Simulation summary

GGA-PBEsol predicts that ZnGeN2 in R3m (at 2.5 GPa) has a softest optical mode frequency at q = 0 (negative if unstable) of 118.1 cm⁻¹.
PET-OMat-S (machine-learned potential) gives Nb<sub>3</sub>TaAs<sub>2</sub>Sb<sub>2</sub> in No. 8 a softest optical mode frequency at q = 0 (negative if unstable) of 89.77 cm⁻¹.
PET-MAD-S 1.6 (machine-learned potential) predicts that MgSc2S4 in Fd-3m (on the lattice of MgIn2S4) has a softest optical mode frequency at q = 0 (negative if unstable) of 105.2 cm⁻¹.
GGA-PBE predicts that 2H-AlAuO<sub>2</sub> in No. 194 has a softest optical mode frequency at q = 0 (negative if unstable) of 56.75 cm⁻¹.